Simulation summary

amorphous-phase InGaZnO$_{4}$, Zn atom (bonded to 4 O; 3.25 Å from the defect) at an O vacancy holding one H (charge +1; as H on metal; the missing O was bonded to 1 Ga and 2 Zn; nearest metals Ga at 1.7 Å, Zn at 2.2 Å, Zn at 2.3 Å, Ga at 3.2 Å and Ga at 3.4 Å) by LAK on r2SCAN geometries (remark: such values missed their lab check; a learned potential made the glass) => quadrupole coupling C_Q of ⁶⁷Zn 17.7 MHz